silver interstitial in amorphous Ta₂O₅ (charge q = +1, average of all cells) was studied in RPA on r2SCAN's orbitals (remark: not checked against measurements; a learned potential made the glass; a lower path may be missing; from 1 of 3 cells), where its correction to the r2SCAN barrier for migrating 10 Å from the lowest-energy site equals 0.03 eV.